Calculated properties

Within DD-PBE0 on HSE06 geometries, B on Si's site next to Be on Si's site in 4H-SiC (P63mc) (4H polytype, charge 0, spin 1/2, on the hexagonal site of Si and the hexagonal site of Si, about C1 symmetry, nucleus: Si with 4 C at 1.86 to 1.93 Å, 1.86 Å from the atom with the most spin) (remark: the cell is far too small for this state; the isotropic part lacks core polarization) is found to have a ²⁹Si isotropic hyperfine coupling constant of 8.61 MHz and an A_dip(²⁹Si) (A∥ = A_iso + 2A_dip) of -0.82 MHz.